Simulation summary

* Y-substituted polar orthorhombic ZrO$_2$ with Y on 6.25% of cation sites and 1.56% of the O sites vacant to compensate it, (111) film at 0% biaxial strain, one quasi-random Zr30Y2O63 cell, single domain, axis 1 the long one and 3 along the polarization as counted from fluorite: r²SCAN+rVV10 clamped-ion piezoelectric constant e33 0.61 C/m2, internal-strain part of the piezoelectric stress constant e33 -2.05 C/m2, elastic constant C33 without internal-strain relaxation 416 GPa
* hafnium silicate (HfSiO$_4$) in I4$_1$/amd, H$_\text{i}$–Vac$_\text{O}$, charge 0, spin 1/2, about Cs symmetry, nucleus: Hf with 7 O at 2.10 to 2.31 Å and 1 H at 2.33 Å, 3.66 Å from the atom with the most spin: DD-PBE0 on HSE06 geometries (remark: hardly checked against measurements for such a metal; this charge is never the stable one; the orbital term is left out, and may be large; the isotropic part lacks core polarization) isotropic component of the ¹⁷⁷Hf hyperfine tensor 81.5 MHz, dipolar ¹⁷⁷Hf hyperfine coupling constant T (A∥ = a$_{iso}$ + 2T) 8.99 MHz
* amorphous MgSiO3, reaction Mg-O + H2O → Mg-OH + H-O of one molecule with one Mg-O bond, at one 3.04 Å bond picked as typical, with the attacked Mg bonded to 5 O, and the leaving O to 2 Si at angles of 77° and 149° to the bond: transition-state theory on r²SCAN+rVV10 (remark: not checked against measurements; a learned potential made the glass; other bonds change too; may be several orders of magnitude too high; the search is unsure in glasses with a metal; includes the molecule's move from another atom, where it may react more easily; the attacked bond doesn't fully break; no tunnelling or back reaction) log₁₀ k (k in s⁻¹, from the reactant complex, 25 °C) -17.3
* NiSi(010) slab with one C atom substituted at the Si site 1.6 Å below its Ni/Si-terminated surface, axes b < a < c: rev-vdW-DF2 (remark: this method missed its lab check on pure metals; metastable, as a structure with a displaced host atom lies lower) ΔE for host + CH$_4$(g) → host with C in place of one Si + 2 H$_2$(g) + Si(s) 3.68 eV, segregation energy relative to the equivalent site 5.0 Å below the surface (negative if this site is favored) -0.42 eV
* amorphous-phase Ga$_2$O$_3$, O atom (bonded to 3 Ga; 3.63 Å from the defect) at an O vacancy holding two H (charge +2; as one H on metal and a hydroxyl; the missing O was bonded to 4 Ga; nearest metals Ga at 1.8 Å, Ga at 2.1 Å, Ga at 2.2 Å, Ga at 2.4 Å and Ga at 3.3 Å): HSE06 on r²SCAN geometries (remark: such values missed their lab check; a learned potential made the glass) nuclear quadrupole coupling constant C_Q of ¹⁷O 5.53 MHz
* splitting of TiCl(NH$_3$)⁺ in vacuum into neutral TiCl and the NH$_3$ cation: ωB97M-V//ωB97X-D3(BJ) (remark: not checked against measurements) energy of dissociation at 0 K 5.41 eV
* a-InGaO (In:Ga = 3:1), In atom (bonded to 6 O at 2.11 to 2.54 Å), defect-free, quenched sample 4: r²SCAN with semicore states (remark: such values missed their lab check, which had only other elements; a learned potential made the glass) ¹¹⁵In nuclear quadrupole coupling constant (C_Q) -247 MHz
* diamond cubic Si in Fd-3m, interstitial Y, in its lowest form at each charge: HSE06 (remark: the spin is unsure) one third of the trace of the isotropic elastic dipole tensor, Tr(P)/3, in the 0 charge state (positive if the defect expands the lattice) 12.3 eV
* wurtzite Al0.75Sc0.25N with B on 4.17% of the cation sites, stress-free, one quasi-random Al34Sc12B2N48 cell, uniform polarization reversal through the layered hexagonal structure: PBEsol (remark: the same calculation in r2SCAN+rVV10 missed its lab check; real films switch at far lower fields) intrinsic E$_c$ from the steepest slope of the path (forward) 13.6 MV/cm, backward intrinsic coercive field (maximum-slope estimate from the switching path) 13.3 MV/cm
* V_O + N near the interface of a-SiO$_2$ on a-InGaZnO$_4$ (model 2), 2.3 Å into the amorphous InGaZnO4 from interface 1: HSE06 (remark: one site in one model; the defect moves or rebonds away from this site; an unsure charge correction; a lower structure may be missing; includes a wider rearrangement of the stack; not checked against measurements) binding energy with respect to atomic N (positive = exothermic binding), q = +2 → +2 1.37 eV, energy gain on capture of a free N atom (positive if bound), Fermi level at the a-InGaZnO$_4$ valence band maximum 2.28 eV, dissociation energy for release of a free N atom, E$_F$ at midgap of a-InGaZnO$_4$ 1.37 eV
* pre-reaction complex for the gas-phase abstraction reaction AlF$_3$ + SiH$_3$ → AlF$_2$ + SiH$_3$F, doublet: PW6B95-D3(BJ)//ωB97X-D3(BJ) (remark: not checked against measurements) 298 K enthalpy referenced to the isolated reactants -42.1 kJ/mol
* interstitial F in amorphous In-Ga-Zn oxide (In:Ga:Zn = 2:1:3), at a site where it rests at charge -1 as a fluoride ion, with F bonded to Ga at 2.00 Å, Zn at 2.05 Å, In at 2.37 Å, Fermi level at the conduction band minimum, against ½F2: r²SCAN (remark: a learned potential made the glass; not checked against measurements; one site in one model) E^f (q = -1) -2.88 eV
* free pair of neutral bromine and ruthenium atoms, lowest electronic state found, relative to the separate atoms: scalar-relativistic Hartree-Fock (remark: not checked against measurements) E$_{int}$ at R = 2.2 Å -1.469 eV
* gas-phase reaction ZrMe(OMe)3 → ZrMe(OMe)2 + OMe: r²SCAN-D4//PBE0-D3(BJ) (remark: not checked against measurements) bond dissociation enthalpy at 298 K 467.7 kJ/mol
* the gas-phase dissociative ionization e⁻ + Al(NEtMe)2 → Al(NEtMe)⁺ + NEtMe + 2 e⁻: ωB97M-V//ωB97X-D3(BJ) (remark: not checked against measurements) reaction threshold energy from thermochemistry at 0 K 9.40 eV
* Al(CH$_3$)$_2$Cl + SiCl$_2$ → Al(SiCl$_3$)(CH$_3$)$_2$ (insertion, gas phase): collision-limit rate theory on r²SCAN-D4//ωB97X-D3(BJ) (remark: the same calculation in ωB97M-V missed its lab check on rates; no saddle was found, and the real rate may be far lower; may be far slower at low pressure) upper-bound log₁₀[k$_∞$(100 °C)/(cm³ molec⁻¹ s⁻¹)] -9.5, upper-bound log₁₀[k$_∞$(200 °C)/(cm³ molec⁻¹ s⁻¹)] -9.4, upper-bound log₁₀[k$_∞$(300 °C)/(cm³ molec⁻¹ s⁻¹)] -9.4, upper-bound log₁₀[k$_∞$(400 °C)/(cm³ molec⁻¹ s⁻¹)] -9.4
* cleavage of the Al–O bond by HCl in water for the Al(OH)F(H$_2$O)-OAl(OH)$_2$(H$_2$O) cluster model of Al$_2$O$_3$, 3 further explicit waters, etchant at 1 mol/L, its parts already together, a path on which the metal first binds the new group: r²SCAN-D4/SMD//B3LYP-D4 (remark: this method missed its lab check; the metal has fewer neighbors than in many solids, so may react far more easily than its film; the metal may hold too few waters; ωB97M-V's barriers on metals are below measured ones; forms with a further bridge, which can be much lower, were left out) Gibbs free energy barrier at 25 °C (largest rise from the reactants or any preceding minimum) 71.4 kJ/mol, log10 of the Eyring rate constant per bond (s⁻¹) at 25 °C and 1 M preassociated etchant 0.3
* reaction Mo((CH3)3CN)2Cl2(g) + 1/2 N2H4(g) → Mo(s) + 2 CH3C(CH2)CH3(g) + H2(g) + 3/2 N2(g) + 2 HCl(g): ωB97M(2) with measured sublimation enthalpies (remark: the same calculation in ωB97M-V missed its lab check) heat of reaction at 298 K (ΔH) 1.31 eV
* amorphous InGaZnO4 of low density (4.75 g/cm³), Zn atom (bonded to 4 O; 2.73 Å from the defect) at interstitial H (charge -1; as a hydroxyl; nearest metals Ga at 2.5 Å, Zn at 2.7 Å, In at 2.8 Å, In at 3.1 Å and In at 3.1 Å): LAK on r²SCAN geometries (remark: such values missed their lab check; a learned potential made the glass; metals trap two of the electrons, and in HSE06 such forms are almost never as stable as charge +1; includes a lasting rearrangement of the glass) C_Q (e²qQ/h) of ⁶⁷Zn -25.1 MHz
* amorphous In2O3, In atom (bonded to 6 O at 2.09 to 2.27 Å), defect-free, quenched sample 4: HSE06 on r²SCAN geometries (remark: such values missed their lab check, which had only other elements; a learned potential made the glass) ¹¹⁵In nuclear quadrupole coupling constant (C_Q) 186 MHz
* wurtzite aluminum nitride in P6$_3$mc, point defect N$_\text{i}$, charge +1, Cs symmetry, local vibrational mode: the only one, mainly a stretch of N-N: r²SCAN proportion of the vibrational mode's kinetic energy localised on the nitrogen of the defect 0.51, fractional contribution to the kinetic energy of the mode from one nitrogen atom located 1.27 Å from the defect nitrogen 0.49, tilt of the defect N atom's oscillation direction away from the c-axis 52 °
* interstitial silicon within the layer of free-standing single-layer 2H-MoSe$_2$: HSE06 (remark: the same atoms are lower as another defect; such values missed their lab check) (+1/0) CTL above the VBM -0.12 eV, (+1/0) CTL below the CBM 2.09 eV, position of the +1/0 defect transition level relative to E$_{vac}$ -5.84 eV
* zinc- and tungsten-codoped wurtzite GaN, with 12.5% and 4.17% of cation sites occupied, respectively, stress-free, one quasi-random Ga40Zn6W2N48 cell: r²SCAN (remark: not checked against measurements) c-axis longitudinal speed of sound under open-circuit conditions 7.43 km/s
* gas-phase reaction TiMe(NMe2)3 → Ti(NMe2)3 + Me: a collision-limit estimate on ωB97M-V//PBE0-D3(BJ) (remark: not checked against measurements) log₁₀ of the upper-bound high-pressure-limit rate coefficient in s⁻¹ at 200 °C -11.0, log₁₀ of the upper-bound high-pressure-limit rate coefficient in s⁻¹ at 300 °C -6.0, log₁₀ of the upper-bound high-pressure-limit rate coefficient in s⁻¹ at 400 °C -2.4